Calculated properties

We ran HSE06 on Ba2AlTaO6 (barium aluminum tantalate) in Fm-3m (at a pressure of 10 GPa) and found that its computed band gap is 4.86 eV. We ran PBEsol on AsGa2InSb2 in P3m1 and found that its computed band gap is 0.00 eV. When AlNiPt2 in P4/mmm is calculated with optB86b-vdW, the computed band gap is 0.00 eV. We ran HSEsol on cadmium silicon diphosphide chalcopyrite and found that its computed band gap is 1.91 eV. Experimentally, it has a band gap of 2.2 eV (chalcopyrite, 0 K). When LiBiTi2O6 in Pmm2 is calculated with HSE06, the computed band gap is 4.34 eV. We ran HSE06 on CsLiHgF6 in P312 and found that its computed band gap is 0.00 eV. We ran HSE06 on C3HfTaV in P-3m1 and found that its computed band gap is 0.00 eV. When GaAl2Sb3 in P31m is calculated with HSE06, the computed band gap is 1.15 eV.